* silicon dangling bond with two Si neighbors and one O neighbor, near the interface between Si(001) and SiO₂, 1.2 Å into the Si from interface 1, total charge +1, reaction: Si-H + H in a bond of the channel → bare Si + H2: DFT-HSE06 (remark: one path at one site in one model; the reactants have a lower arrangement; this method missed its lab check) forward barrier 1.14 eV, reaction energy (final less initial state) 0.38 eV